Computed values

1. BaLa₂O₂ [I4/mmm, no. 139]: MACE-MPA-0 (machine-learned potential) ΔEf -2.38 eV/atom
2. CaY₂Cu (110) [P4/mmm, no. 123], 12.4 Å thick film: OFR2 mean density of states in a window of roughly ±0.2 eV centred on EF 0.996 states/eV per atom
3. TiNb₂Mo₄Al (10-10) [R-3m, no. 166], 6.5 Å thick film: r²SCAN+SOC mean density of states in a window of roughly ±0.2 eV centred on EF 1.096 states/eV per atom
4. CsClF₂ [Pnnm, no. 58]: HSE cell length a 5.968 Å, b-axis length 7.653 Å, lattice parameter c 4.915 Å, density ρ 3.052 g/cm³, average nearest-neighbor distance 2.154 Å, minimum interatomic distance 1.843 Å
5. Y₂SnN (11-20) [R-3m, no. 166], 3.5 Å thick film: MACE-MPA-0 (machine-learned potential) surface energy 0.80 J/m2
6. Mg₃MnN₃ [Cmcm, no. 63]: LDA maximum local spin moment 1.638 μB
7. TaMn₅Al₄ (110) [P4/mmm, no. 123], 8.4 Å thick film: MACE-MPA-0 (machine-learned potential) surface energy 1.81 J/m2
8. tetragonal zircon BiVO4 [I41/amd], As substituting for Bi, 1 in 6: HSE calculated maximum gap around the Fermi energy 3.659 eV, calculated energy of the lowest unoccupied state relative to the highest occupied state 3.659 eV
9. rock-salt calcium selenide [Fm-3m, no. 225]: HSEsol calculated E_gap 2.86 eV; vs lab value: band gap = 3.85 eV (NaCl structure, 2 K, indirect, X-Gamma)
10. In₃Al₂PAs₄ (100) [Imm2, no. 44], 8.3 Å thick film: LDA electron affinity χ 4.11 eV
11. ZrS₂Br₂, neutral S vacancy (site 2 of 2) in a sheet, 30-atom host supercell, chemical potentials taken from the elemental phases: GGA-PBEsol defect formation enthalpy ΔHf 0.48 eV
12. RbKNaSb [P-3m1, no. 164]: GGA-PBEsol ΔEf -0.43 eV/atom